DFT results

Ba10Ni5O17 (Immm) by r²SCAN (remark: the magnetic order is undecided) -> largest site-resolved magnetic moment 1.11 Bohr magnetons, μ0M 0.11 T, absolute DOS spin polarization at EF 68 %, magnetic energy difference ΔE = E_other − EFM (lowest-energy other order) 0.0 meV per magnetic atom